DFT-r2SCAN gives rhombohedral LaScAl₄ in R3̄m, No. 166 a (ρλ)_max (worst transport axis) of 21.5 ×10⁻¹⁶ Ω m². DFT-r2SCAN gives orthorhombic Y₂Co₃Ga₅ in Ibam, No. 72 a net magnetization of 0.08 μ_B/atom.